Calculated properties

amorphous InGaZnO4 with 6.9 OH per nm², surface Ga atom (bonded to 3 O, and to N of the adsorbate; 1.0 Å below the adsorbate-free surface's top heavy atom) beside reacted Ta(NMe2)5 (turned into C10H31N5Ta (with H from the slab, on Ga and O)), coverage 0.86 per nm²
functional: r2SCAN ΔSCF on r2SCAN+rVV10 geometries
remark: its lab check passed, but had no case like this; one small patch, and a learned potential made the glass; the surface is metastable, as it has a lower form; other products may be lower
ΔEB(Ga 2p3/2) relative to the substrate line: 0.32 eV
initial-state contribution to the substrate-referenced gallium 2p3/2 binding-energy shift: 0.20 eV
Ga 2p3/2 core-level shift from the substrate line (final-state part only): 0.12 eV

bare GaAs(110), surface Ga atom (bonded to 3 As; 0.7 Å below the surface's top heavy atom; one of 6 alike)
functional: HSE06 ΔSCF on r2SCAN+rVV10 geometries
ΔEB(Ga 2p3/2) relative to the substrate line: 0.34 eV

bare (101̄0) face of GaN, surface Ga atom (bonded to 3 N, and to C of the adsorbate; 0.2 Å above the adsorbate-free surface's top heavy atom) beside reacted SiMe3(NMe2) (split into C4H12NSi (on Ga and N) and CH3 (on Ga)), adsorbate coverage of 1.01 per nm²
functional: PBEsol ΔSCF on r2SCAN+rVV10 geometries
remark: its lab check passed, but had no case like this; other products may be lower
ΔEB(Ga 2p3/2) relative to the substrate line: 0.36 eV